DFT results

PtGe2 (#58), (010) facet, 12.4 Å thick layer / DFT-LDA (remark: doubtful: it includes the strain energy of another functional's geometry) / surface energy 1.36 J/m²
IrPt (#166), (11-20) facet, 9.6 Å thick layer / GGA-PBE (remark: doubtful: it includes the strain energy of another functional's geometry) / surface energy 2.34 J/m²